Calculated properties

When orthorhombic CaCdSi [No. 63] is calculated with r2SCAN+D4, the density of states within about 0.4 eV of the Fermi level is 0.162 states/eV per atom.